Calculated properties

- Y5Ru2O12 (C2/m): r²SCAN average volume per atom 13.0 Å³/atom